When Lu3NiGa2In3 (#189) is calculated with PET-OMat-S (machine-learned potential), the elastic constant C44 is 67.07 GPa, the Poisson's ratio (Hill average) is 0.235, the longitudinal speed of sound in a polycrystal is 3.908 km/s, the transverse speed of sound in a polycrystal is 2.299 km/s and the elastic Debye temperature is 275.4 K.

We ran MACE-MPA-0 (machine-learned potential) on Zr2PdAg3Al2 (#156) and found that its elastic constant C44 is 45.80 GPa, its Poisson's ratio (Hill average) is 0.315, its longitudinal speed of sound in a polycrystal is 4.881 km/s, its transverse speed of sound in a polycrystal is 2.536 km/s and its elastic Debye temperature is 318.8 K.

When Pd2BiTe (#187) is calculated with MACE-MPA-0 (machine-learned potential), the elastic constant C44 is 24.74 GPa, the Poisson's ratio (Hill average) is 0.373, the longitudinal speed of sound in a polycrystal is 3.341 km/s, the transverse speed of sound in a polycrystal is 1.506 km/s and the elastic Debye temperature is 178.5 K.

We ran r2SCAN meta-GGA on Ba4Fe (Pm-3m) and found that its elastic constant C44 is 7.38 GPa, its largest spin moment on one atom is 2.921 μB, its Poisson's ratio (Hill average) is 0.244, its longitudinal speed of sound in a polycrystal is 2.429 km/s, its transverse speed of sound in a polycrystal is 1.413 km/s and its elastic Debye temperature is 122.2 K.

When MgCd3Se2Te2 (#156) is calculated with PET-OMat-S (machine-learned potential), the elastic constant C44 is 11.88 GPa, the Poisson's ratio (Hill average) is 0.342, the longitudinal speed of sound in a polycrystal is 3.413 km/s, the transverse speed of sound in a polycrystal is 1.671 km/s and the elastic Debye temperature is 174.9 K.

We ran GFN1-xTB (tight binding) on Pb5HgSeTe5 (#156) and found that its elastic constant C44 is 88.27 GPa, its Poisson's ratio (Hill average) is 0.299, its longitudinal speed of sound in a polycrystal is 3.948 km/s, its transverse speed of sound in a polycrystal is 2.112 km/s and its elastic Debye temperature is 228.9 K.

We ran MACE-MPA-0 (machine-learned potential) on BaGe7P12 (R-3) and found that its elastic constant C44 is 21.13 GPa, its Poisson's ratio (Hill average) is 0.280, its longitudinal speed of sound in a polycrystal is 4.581 km/s, its transverse speed of sound in a polycrystal is 2.532 km/s and its elastic Debye temperature is 301.2 K.

When Mn2FePtPd2 (#99) is calculated with MACE-MPA-0 (machine-learned potential) (remark: not the ground state), the elastic constant C44 is 96.33 GPa, the Poisson's ratio (Hill average) is 0.326, the longitudinal speed of sound in a polycrystal is 4.739 km/s, the transverse speed of sound in a polycrystal is 2.406 km/s and the elastic Debye temperature is 326.9 K.

We ran DFT (PBEsol) on In5Ga2N7 (#160) and found that its elastic constant C44 is 49.80 GPa, its Poisson's ratio (Hill average) is 0.321, its Vickers hardness (empirical estimate) is 8.897 GPa, its longitudinal speed of sound in a polycrystal is 5.761 km/s, its transverse speed of sound in a polycrystal is 2.960 km/s and its elastic Debye temperature is 406.5 K.

When KLaBr4 (#123) is calculated with PET-MAD-S 1.6 (machine-learned potential), the elastic constant C44 is 7.41 GPa, the Poisson's ratio (Hill average) is 0.299, the longitudinal speed of sound in a polycrystal is 3.262 km/s, the transverse speed of sound in a polycrystal is 1.747 km/s and the elastic Debye temperature is 178.8 K.

We ran MACE-MPA-0 (machine-learned potential) on Ir3CuAl6 (#156) and found that its elastic constant C44 is 74.91 GPa, its Poisson's ratio (Hill average) is 0.281, its longitudinal speed of sound in a polycrystal is 5.554 km/s, its transverse speed of sound in a polycrystal is 3.067 km/s and its elastic Debye temperature is 406.5 K.

We ran PET-OMat-S+D3(BJ) (machine-learned potential) on Be4MgTe5 (#119) and found that its elastic constant C44 is 33.30 GPa, its Poisson's ratio (Hill average) is 0.271, its longitudinal speed of sound in a polycrystal is 4.384 km/s, its transverse speed of sound in a polycrystal is 2.459 km/s and its elastic Debye temperature is 283.5 K.

When Mg (I4/mmm) is calculated with DFT (PBEsol), the elastic constant C44 is 31.39 GPa.

We ran PET-OMAD-S+D3(BJ) (machine-learned potential) on SbGaS3 (#160) and found that its elastic constant C44 is 15.09 GPa and its Poisson's ratio (Hill average) is 0.376.

When Nb2Ru3Co (#166) is calculated with MACE-MPA-0 (machine-learned potential), the elastic constant C44 is 46.22 GPa, the Poisson's ratio (Hill average) is 0.397, the longitudinal speed of sound in a polycrystal is 5.439 km/s, the transverse speed of sound in a polycrystal is 2.245 km/s and the elastic Debye temperature is 308.3 K.

We ran SevenNet-l3i5 (machine-learned potential) on Pb2CdSnSe4 (#166) and found that its elastic constant C44 is 26.97 GPa, its Poisson's ratio (Hill average) is 0.331, its longitudinal speed of sound in a polycrystal is 3.293 km/s, its transverse speed of sound in a polycrystal is 1.655 km/s and its elastic Debye temperature is 182.5 K.

We ran SevenNet-0 (machine-learned potential) on CTi2 (P-3m1) (on the lattice of CV2) and found that its elastic constant C44 is 85.46 GPa, its Poisson's ratio (Hill average) is 0.358, its longitudinal speed of sound in a polycrystal is 9.676 km/s, its transverse speed of sound in a polycrystal is 4.551 km/s and its elastic Debye temperature is 685.9 K.

We ran SevenNet-l3i5 (machine-learned potential) on Ag3LaZr2 (#123) and found that its elastic constant C44 is 30.42 GPa and its Poisson's ratio (Hill average) is 0.418.

We ran r2SCAN meta-GGA on MgHg5S2Te4 (#156) and found that its elastic constant C44 is 11.27 GPa, its Poisson's ratio (Hill average) is 0.360, its longitudinal speed of sound in a polycrystal is 2.957 km/s, its transverse speed of sound in a polycrystal is 1.383 km/s and its elastic Debye temperature is 146.1 K.

We ran PET-MAD-S 1.6 (machine-learned potential) on InAl4BAs6 (#156) and found that its elastic constant C44 is 34.65 GPa, its Poisson's ratio (Hill average) is 0.268, its Vickers hardness (empirical estimate) is 5.810 GPa, its longitudinal speed of sound in a polycrystal is 5.347 km/s, its transverse speed of sound in a polycrystal is 3.011 km/s and its elastic Debye temperature is 354.5 K.

When PbInAsSe (R3m) is calculated with SevenNet-0 (machine-learned potential) (remark: doubtful: the cell is unstable against strain in DFT), the elastic constant C44 is 5.16 GPa, the Poisson's ratio (Hill average) is 0.390, the longitudinal speed of sound in a polycrystal is 2.639 km/s, the transverse speed of sound in a polycrystal is 1.121 km/s and the elastic Debye temperature is 116.2 K.

When In3Al2BAs6 (#156) is calculated with MACE-MPA-0 (machine-learned potential), the elastic constant C44 is 20.20 GPa, the Poisson's ratio (Hill average) is 0.335, the Vickers hardness (empirical estimate) is 3.558 GPa, the longitudinal speed of sound in a polycrystal is 4.453 km/s, the transverse speed of sound in a polycrystal is 2.221 km/s and the elastic Debye temperature is 254.1 K.

We ran MACE-MPA-0 (machine-learned potential) on Hf3PtS4Te4 (#160) and found that its elastic constant C44 is 14.18 GPa, its Poisson's ratio (Hill average) is 0.309, its longitudinal speed of sound in a polycrystal is 2.666 km/s, its transverse speed of sound in a polycrystal is 1.402 km/s and its elastic Debye temperature is 155.8 K.

When Y2MnPd4As3 (#115) is calculated with SevenNet-l3i5 (machine-learned potential), the elastic constant C44 is 7.29 GPa and the Poisson's ratio (Hill average) is 0.414.

We ran MACE-MPA-0 (machine-learned potential) on CrRuIr2 (#123) (on the lattice of NbRuIr2) and found that its elastic constant C44 is 175.5 GPa, its Poisson's ratio (Hill average) is 0.171, its longitudinal speed of sound in a polycrystal is 5.261 km/s, its transverse speed of sound in a polycrystal is 3.315 km/s and its elastic Debye temperature is 438.8 K.

We ran SevenNet-l3i5 (machine-learned potential) on MnNi6Zn (#123) and found that its elastic constant C44 is 100.1 GPa, its Poisson's ratio (Hill average) is 0.313, its longitudinal speed of sound in a polycrystal is 5.450 km/s, its transverse speed of sound in a polycrystal is 2.841 km/s and its elastic Debye temperature is 423.6 K.

When ZrCd2Sb (I-4m2) (on the lattice of ZrZn2Sb) is calculated with PET-OMAD-S (machine-learned potential), the elastic constant C44 is 81.39 GPa and the Poisson's ratio (Hill average) is 0.319.

When Rb2MgH4 (I4/mmm) is calculated with MACE-MPA-0 (machine-learned potential), the elastic constant C44 is 9.87 GPa, the Poisson's ratio (Hill average) is 0.258, the longitudinal speed of sound in a polycrystal is 3.979 km/s, the transverse speed of sound in a polycrystal is 2.273 km/s and the elastic Debye temperature is 288.3 K.

When Ti2WMoCo8 (#156) is calculated with SevenNet-l3i5 (machine-learned potential), the elastic constant C44 is 57.51 GPa, the Poisson's ratio (Hill average) is 0.365, the longitudinal speed of sound in a polycrystal is 6.083 km/s, the transverse speed of sound in a polycrystal is 2.803 km/s and the elastic Debye temperature is 409.2 K.

When VCuGa2 (P4/mmm) is calculated with PET-OMat-S (machine-learned potential), the elastic constant C44 is 71.25 GPa, the Poisson's ratio (Hill average) is 0.287, the longitudinal speed of sound in a polycrystal is 5.309 km/s, the transverse speed of sound in a polycrystal is 2.902 km/s and the elastic Debye temperature is 402.6 K.

When TeO3 (R-3c) is calculated with SG4, the elastic constant C44 is 164.9 GPa, the Poisson's ratio (Hill average) is 0.113, the longitudinal speed of sound in a polycrystal is 6.104 km/s, the transverse speed of sound in a polycrystal is 4.032 km/s and the elastic Debye temperature is 578.8 K.

We ran MACE-MPA-0 (machine-learned potential) on MgHfO3 (R-3) and found that its elastic constant C44 is 65.54 GPa, its Poisson's ratio (Hill average) is 0.281, its longitudinal speed of sound in a polycrystal is 5.850 km/s, its transverse speed of sound in a polycrystal is 3.230 km/s and its elastic Debye temperature is 470.5 K.